First-principles data

With r2SCAN+rVV10, we obtain for MnSe<sub>4</sub>Te [C2/m] a magnitude of the spin contribution to the manganese magnetic moment in the presence of SOC of 3.42 μB and a total m<sub>s</sub> (with SOC) of 3.03 μB per formula unit.

Calculations on Au<sub>3</sub>CuLa<sub>2</sub>Zn<sub>4</sub> [P-4m2] with r²SCAN yield a ρ of 9.85 g/cc.